Simulation summary

trigonal La2PdAl6(10-10) surface (space group P-3m1, no. 164), 15.7-Å-thick slab
functional: PBEsol
work function: 3.19 eV

BaPtZn3 (space group I4mm), (100) surface, 6.6 Å film
functional: HSE06
work function: 3.23 eV

CaLaInGa (space group F-43m), (110) surface, 5.3 Å film
functional: vdW-DF
work function: 2.67 eV

orthorhombic HfFeP(100) surface (space group Pnma, no. 62), 9.3-Å-thick slab
functional: MS-PBEl
work function: 4.62 eV

tetragonal Ba4Sr4Ca5(101) surface (space group I4/m, no. 87), 16.5-Å-thick slab
functional: r²SCAN
work function: 2.56 eV

RuB2, (110)-oriented film, with a thickness of about 7 Å
functional: r²SCAN
work function: 5.37 eV

rhombohedral PdAuIn(11-20) surface (space group R-3m, no. 166), 8.8-Å-thick slab
functional: HSE06
work function: 4.34 eV

FeIr2Pd (space group R3m), (11-20) surface, 8.1 Å film
functional: HSE06
work function: 4.60 eV

tetragonal RhCu4Al5(101) surface (space group P4/m, no. 83), 10.9-Å-thick slab
functional: r²SCAN
work function: 4.43 eV

Ni2CuIn2, (11-20)-oriented film, around 8 Å in thickness, indices relative to the ordered structure's axes
functional: SOGGA
work function: 4.40 eV

CaMgPt2Al, (100)-oriented film, ≈10 Å thick, Al → Zn substitution at the outermost Al sites
functional: HSE06
work function: 3.58 eV

orthorhombic Ti3MoIr2(100) surface (space group Cmmm, no. 65), 10.9-Å-thick slab
functional: PBEsol
work function: 4.69 eV

orthorhombic Zr2ZnC(001) surface (space group Cmcm, no. 63), 6.8-Å-thick slab
functional: BEEF-vdW
work function: 3.99 eV

ScAg8Zn2, (110)-oriented film, slab thickness of about 8 Å, indexed in the ordered cell, Ag atoms nearest the surface replaced with Au
functional: vdW-DF3-opt2
work function: 4.80 eV

rhombohedral Mg5Zn(10-10) surface (space group R32, no. 155), 7.7-Å-thick slab
functional: HISS
work function: 3.66 eV

tetragonal SrRh2Sn2(100) surface (space group I4/mmm, no. 139), 6.6-Å-thick slab
functional: HSE06
work function: 3.73 eV

Ta2Ru3Al (space group P4/mmm), (110) surface, 8.8 Å film
functional: r²SCAN
work function: 4.66 eV

rhombohedral Pd2NiGe4(11-20) surface (space group R-3m, no. 166), 3.9-Å-thick slab
functional: PBEsol
work function: 4.79 eV

tetragonal Cu2NiAsS4(100) surface (space group I-42m, no. 121), 13.0-Å-thick slab
functional: PBEsol
work function: 5.10 eV

Au6Ag5In, (001)-oriented film, t_film ≈ 12 Å, surface ∥ parent {110}_tet, Cu replacing the outermost Au
functional: HSE06
work function: 4.00 eV

Pt2PdSn6 (space group P-3m1), (10-10) surface, 11.8 Å film
functional: PBEsol
work function: 4.42 eV

ScPtIn2 (space group I4/mmm), (100) surface, 6.7 Å film
functional: r²SCAN
work function: 4.13 eV

orthorhombic PdGe(110) surface, 7.6-Å-thick slab
functional: SOGGA
work function: 4.44 eV

Sc4PtCu2Ga (space group R-3m), (10-10) surface, 6.6 Å film
functional: vdW-DF3-opt2
work function: 3.65 eV

tetragonal RuAl2(001) surface (space group I4/mmm, no. 139), 12.6-Å-thick slab
functional: revTPSS
remark: doubtful
work function: 2.97 eV

monoclinic Bi3AsTe3(010) surface (space group P2_1/m, no. 11), 10.8-Å-thick slab
functional: HSE06
work function: 4.61 eV

Au3InGaSb, (100) film, about 8 Å thick (on the ordered crystal's own axes)
functional: SG4
work function: 4.25 eV

monoclinic IrSnSe(001) surface (space group P2_1/c, no. 14), 8.9-Å-thick slab
functional: LDA
work function: 4.95 eV

monoclinic AgZn4(100) surface (space group C2/m, no. 12), 11.8-Å-thick slab
functional: HSE06
work function: 4.21 eV

rhombohedral In3Te2(11-20) surface (space group R-3m, no. 166), 6.5-Å-thick slab
functional: PBEsol
work function: 4.24 eV

orthorhombic AgCu5(010) surface (space group Amm2, no. 38), 6.6-Å-thick slab
functional: PBEsol
work function: 4.43 eV

Pt2Al3, (11-20)-oriented film, ≈8 Å thick, Al → Ge substitution at the outermost Al sites
functional: HLE17
work function: 5.42 eV